First-principles data

Q: What does HSE06 hybrid DFT give for the (100) surface of YRuSn3 (I4mm) (4.7 Å film) (remark: doubtful: the cells may differ in a second way, such as a distortion that only some of them made, so their differences needn't come from the stated change)?
A: The work function is 4.2 eV.

Task: estimate the DFT (PBEsol) result for FeSeS (P21/c).
Answer: mean electron effective mass 1.42 m_e

Task: estimate the DFT (PBEsol) result for ScPt₂In (#123).
Answer: elastic constant C13 119.0 GPa, elastic constant C33 254.8 GPa, elastic constant C44 60.54 GPa and Poisson's ratio (Hill average) 0.359

Task: estimate the DFT (PBEsol) result for a neutral Al vacancy (next to 6 Al, 2 Mo, 2 Ni and 2 Ti) in TiMoNi2Al4 (Pmm2) (32-atom cell, from the pure elements).
Answer: formation energy 2.0 eV

Q: What does DFT (PBEsol) give for In₄AlN₂As₃ (#160)?
A: The lowest optical phonon at the zone centre (negative if imaginary) is 28.68 cm⁻¹.

Task: estimate the WC result for a lanthanum atom occupying a calcium lattice site (La_Ca) in Ca₂NbNi₃As₄ (#21) (site fraction 1/6) (remark: doubtful: it includes the strain energy of another functional's geometry).
Answer: substitution energy -0.5 eV

Task: estimate the Stillinger-Weber (force field) result for Zn₄Se₃Te (#121).
Answer: elastic constant C44 38.90 GPa, Poisson's ratio (Hill average) 0.302, longitudinal speed of sound in a polycrystal 4.660 km/s, transverse speed of sound in a polycrystal 2.482 km/s and elastic Debye temperature 285.1 K

Q: What does optB88-vdW give for a sheet of NaTaOCl₄ (#12) (1L nanosheet)?
A: The mean electron effective mass is 1.08 m_e.

Task: estimate the DFT-LDA result for the (110) face of cadmium polonide (#216) (film 14.2 angstroms in thickness).
Answer: computed band gap 0.4 eV

Q: What does DFT (PBEsol) give for Au₁₃Cu₂ (#2) (remark: doubtful)?
A: The density of states within about 0.4 eV of the Fermi level is 0.264 states/eV per atom.

Q: What does SevenNet-l3i5+D3(BJ) (machine-learned potential) give for BaOsF₆ (#166)?
A: The volume is 15 Å³/atom.

Task: estimate the DFT (PBEsol) result for Mg₃Ru (#139).
Answer: density of states within about 0.2 eV of the Fermi level 0.668 states/eV per atom